Calculated properties

Rb<sub>2</sub>CdGeTe<sub>4</sub> (I-42m, No. 121); MACE-MPA-0 (machine-learned potential); shear modulus (Hill average): 3.47 GPa; Young's modulus (Hill average): 9.55 GPa; elastic constant C11: 17.04 GPa; elastic constant C12: 9.94 GPa; elastic constant C13: 4.41 GPa; elastic constant C33: 48.80 GPa
Ba8Cu3Ag3Zn2 (P1); DFT (r2SCAN); density of states within about 0.4 eV of the Fermi level: 0.761 states/eV per atom
lanthanum ferrite (Pm-3m, No. 221), on the lattice of LaAlO3; DFT (r2SCAN); net moment: 0.71 μB per atom [measured: unstrained LaFeO3 (orthorhombic perovskite, Pnma): saturation moment per atom 0.0088 μB (single crystal, in a saturating field, weak ferromagnetic moment of canted antiferromagnet, bulk)]
palladium chromium oxide (PdCrO<sub>4</sub>) (Cmmm, No. 65), spins up-up-down; DFT (PBEsol); density of states within about 0.4 eV of the Fermi level: 0.429 states/eV per atom; spin polarisation near the Fermi level: 13.57 %; largest spin moment on one atom: 1.485 μB; energy relative to the parallel start: 1.977 meV per Cr atom
sodium lithium actinium phosphide (NaLi<sub>2</sub>AcP<sub>2</sub>) (P-3m1, No. 164); DFT (r2SCAN); mean electron mass: 0.48 electron masses
VMnAl2 (P4/mmm), -1.5% biaxial strain in the (001) plane; DFT (LDA); orbital moment of the most magnetic element: 0.033 μB; energy relative to the unstrained cell: 2.894 meV/atom; mean in-plane stress, positive in tension: -1.716 GPa
ordered In<sub>0.875</sub>Ga<sub>0.125</sub>As<sub>0.5</sub>P<sub>0.5</sub> (Pm, No. 6); PET-OMat-S (machine-learned potential); elastic Debye temperature: 267.8 K
iron gallium selenide (Fe<sub>2</sub>Ga<sub>2</sub>Se<sub>5</sub>) (P-3m1, No. 164), on the lattice of Fe2Ga2S5; r2SCAN+rVV10; mean distance to the nearest neighbour: 2.373 Å
cesium gold carbide (CsAuC<sub>2</sub>) (P4<sub>2</sub>/mmc, No. 131); DFT (r2SCAN); volume: 29.8 Å³ per atom
intermetallic CoPt<sub>6</sub>Fe<sub>5</sub> (Cmmm, No. 65), at 7.5 GPa; EAM (force field); volume: 12.4 Å³ per atom
intermetallic TiW<sub>5</sub> (C2/m, No. 12); DFT (LDA); volume: 15.3 Å³ per atom
intermetallic TaW<sub>4</sub>Co<sub>4</sub> (I4/mmm, No. 139), on the lattice of TaW4Mo4; DFT (r2SCAN); density of states within about 0.2 eV of the Fermi level: 0.808 states/eV per atom; spin polarisation near the Fermi level: 2.68 %; shear modulus (Hill average): 58.05 GPa; Young's modulus (Hill average): 151.3 GPa; elastic constant C11: 173.0 GPa; elastic constant C12: 98.81 GPa
intermetallic Pd<sub>5</sub>AuIn<sub>4</sub> (P4/mmm, No. 123), +3% biaxial strain in the (100) plane, other dimensions held; DFT (PBEsol); density of states within about 0.2 eV of the Fermi level: 0.383 states/eV per atom; energy relative to the unstrained cell: 25.40 meV/atom; mean in-plane stress, positive in tension: 7.556 GPa
ordered In<sub>0.75</sub>Ga<sub>0.25</sub>P (R-3m, No. 166), at 6 GPa; DFT (PBEsol); volume: 18.2 Å³ per atom
SnGe2Si3N8 (Cc); DFT (r2SCAN) (remark: doubtful); hole mass (harmonic mean over directions): 1.385 m_e
MoCu3Co2 (P-6m2), on the lattice of MoRu3Co2; vdW-DF-C09; density of states within about 0.2 eV of the Fermi level: 1.042 states/eV per atom; spin polarisation near the Fermi level: -49.23 %; largest spin moment on one atom: 1.654 μB